Pt2CuZn (P4/mmm, tetragonal), substitutional Cd on the Zn site, 1 out of 8; DFT-r2SCAN (remark: doubtful: the average over energy may be far from the value at the Fermi level itself, and can even change the other way); DOS within ~0.4 eV of EF: 0.501 states/eV per atom
Ca5InSi2 (Fmmm); DFT-r2SCAN (remark: doubtful: the average over energy may be far from the value at the Fermi level itself, and can even change the other way); DOS within ~0.4 eV of EF: 0.564 states/eV per atom
LaPdTl (P31m), neutral N interstitial, 27-atom cell; DFT-PBEsol; DOS within ~0.4 eV of EF: 0.637 states/eV per atom
Ba4SrAu5 (P4/mmm, tetragonal); rev-vdW-DF2; DOS within ~0.4 eV of EF: 0.696 states/eV per atom
Ru2Al3 (I4/mmm, tetragonal), substitutional Pt on the Al site (next to 6 Al and 8 Ru), 6.67% Pt-doped; DFT-PBEsol; DOS within ~0.4 eV of EF: 0.281 states/eV per atom
ScVPd14 (P4/mmm), neutral Pd vacancy (site 2 of 5), 32-atom cell; DFT-r2SCAN; DOS within ~0.4 eV of EF: 1.070 states/eV per atom; spin polarisation in the vicinity of the Fermi level: 19.85 %; net spin magnetization integrated over the cell: 1.535 μ_B; largest single-site spin moment (m_max): 1.721 μ_B
LaCoGe3 (I4mm, tetragonal), substitutional Sn on the Ge site (5-fold site), 1 out of 15; rev-vdW-DF2; DOS within ~0.4 eV of EF: 0.408 states/eV per atom
TiCoAl (Cmcm, orthorhombic), neutral vacancy on the Ti sublattice, supercell size: 36 atoms; BEEF-vdW; DOS within ~0.4 eV of EF: 0.868 states/eV per atom
MnPt14Pd (P4/mmm), neutral Pt vacancy (site 3 of 5), 32-atom cell; HISS; DOS within ~0.4 eV of EF: 0.479 states/eV per atom; spin polarisation in the vicinity of the Fermi level: -47.09 %; net spin magnetization integrated over the cell: 25.31 μ_B; largest single-site spin moment (m_max): 4.437 μ_B
V4Mo3 (R-3m, rhombohedral); DFT (LDA); DOS within ~0.4 eV of EF: 0.957 states/eV per atom
ZrAg2In (P4mm, tetragonal), neutral Zr antisite on the Ag site (12-fold site), supercell size: 32 atoms; DFT-r2SCAN; DOS within ~0.4 eV of EF: 0.592 states/eV per atom
LaPt2AlSi (P4/nmm, tetragonal); DFT-PBEsol; DOS within ~0.4 eV of EF: 0.682 states/eV per atom